Calculated properties

Formula, Space group, System, Method, Result
AlCu3Pt, "R3m, rhombohedral", "V_{Pt}^{×}, 35-atom supercell", r2SCAN+SOC, density of states within about 0.4 eV of the Fermi level 0.389 states/eV per atom
Hf6TiN7, R-3m, -, vdW-DF-cx, density of states within about 0.4 eV of the Fermi level 0.319 states/eV per atom
CGe9Si2, "P3m1, trigonal", "V_{Ge}^{×} (site 7 of 9), 48-atom supercell", HSE06, density of states within about 0.4 eV of the Fermi level 0.079 states/eV per atom
Nb4AsP3, Cm, "neutral As-on-P antisite (site 5 of 6), 32-atom cell", HSE06, density of states within about 0.4 eV of the Fermi level 0.154 states/eV per atom
PtTe4Ti, "P-3m1, trigonal", "V_{Te}^{×} (next to 3 Pt), 24-atom supercell", mBEEF, density of states within about 0.4 eV of the Fermi level 0.512 states/eV per atom
ZrTiN2, C2, "W substituting for Ti (site 2 of 3), 1 in 8", BEEF-vdW, density of states within about 0.4 eV of the Fermi level 0.400 states/eV per atom
V2Pt3S3Se7, Cm, -, rVV10, density of states within about 0.4 eV of the Fermi level 0.443 states/eV per atom; spin polarisation near the Fermi level 46.90 %; largest spin moment on one atom 1.058 μB
AsSn2Te, "R3m, rhombohedral", -, r2SCAN, density of states within about 0.4 eV of the Fermi level 0.429 states/eV per atom
CoGaNbRh, "I-4m2, tetragonal", "V_{Ga}^{×}, 32-atom supercell", HSE12s, density of states within about 0.4 eV of the Fermi level 0.296 states/eV per atom
Co6Ge2Si, "P-62m, hexagonal", "Zn_{Ge}, substituted fraction x = 1/6", PBEsol, density of states within about 0.4 eV of the Fermi level 1.263 states/eV per atom; spin polarisation near the Fermi level -51.02 %; largest spin moment on one atom 1.036 μB
Mo2NbReS8, "Pmm2, orthorhombic", -, r2SCAN+D3(BJ), density of states within about 0.4 eV of the Fermi level 0.360 states/eV per atom
Ga2Hf5Ir, "Fmmm, orthorhombic", "Zr_{Hf} (6-fold site), substituted fraction x = 1/20", PBEsol, density of states within about 0.4 eV of the Fermi level 1.005 states/eV per atom